formula & case & theory & remark & ΔG(lower → upper point) at T = 25 °C using the barrier-determining pair from ωB97M-V [kJ mol⁻¹] \\
\hline
aqueous cleavage of the Si-Si bond of SiH3-SiH3 (a cluster model of silicon) by acid hydrolysis with H3O⁺ & 3 further explicit waters, etchant at 1 mol/L, direct path with no adduct & B3LYP-D4/C-PCM & this method missed its lab check; probably too high, as the hydronium must stay beside the bond & 185.0 \\
Si–Cl cleavage reaction of SiCl$_3$-Cl with HF$_2$⁻ in water & 3 further explicit waters, etchant at 1 mol/L, associative path & B3LYP-D4/C-PCM & this method missed its lab check & 55.7 \\
the aqueous cleavage of the Si-O bond of Si(OH)3-OSiH3 (a cluster model of SiO2) by acetic acid & 3 further explicit waters, etchant at 1 mol/L, associative path & B3LYP-D4/C-PCM & this method missed its lab check & 71.9 \\
the aqueous cleavage of the Ge-O bond of Ge(OH)2F-OGe(OH)3 (a cluster model of GeO2) by HCl & 3 further explicit waters, etchant at 1 mol/L, its parts already together, associative path & B3LYP-D4/C-PCM & this method missed its lab check & 13.7 \\
the aqueous cleavage of the Hf-O bond of Hf(OH)3-OHf(OH)3 (a cluster model of HfO2) by NH2OH (by its O) & 3 further explicit waters, etchant at 1 mol/L, a path on which the metal first binds the new group & B3LYP-D4/C-PCM & this method missed its lab check; the metal has fewer neighbors than in many solids, so may react far more easily than its film; the metal may hold too few waters; ωB97M-V's barriers on metals are below measured ones; forms with a further bridge, which can be much lower, were left out & 49.4 \\
aqueous etch step in which HF plus H$_3$O⁺ breaks the Si-O bond of Si(OH)F$_2$-OH & 3 further explicit waters, etchant at 1 mol/L, its parts already together, associative path & B3LYP-D4/C-PCM & this method missed its lab check & 43.8 \\
aqueous cleavage of the B-O bond of [B(OH)3-OSiH3]⁻ (a cluster model of borosilicate glass) by F⁻ & 3 further explicit waters, etchant at 1 mol/L, dissociative path & B3LYP-D4/C-PCM & this method missed its lab check; continuum solvation is poor at so high a charge & 57.8 \\
Ga-N bond breaking by H2O, with assistance from NH$_3$, in the water-solvated Ga(OH)$_2$(H$_2$O)-NHGa(OH)$_2$(H$_2$O) cluster model of GaN & 3 further explicit waters, etchant at 1 mol/L, hydrolysis & B3LYP-D4/C-PCM & this method missed its lab check; the metal has fewer neighbors than in many solids, so may react far more easily than its film; the metal may hold too few waters; ωB97M-V's barriers on metals are below measured ones; forms with a further bridge, which can be much lower, were left out & 73.0 \\